Computed values

r2SCAN gives FeAlO4 in P21/c (remark: not the ground state) a magnetic moment of 0.5 μB per atom.
PBEsol predicts that YRu2Hg3 in P6/mmm has a magnetic moment of 0.3 μB per atom.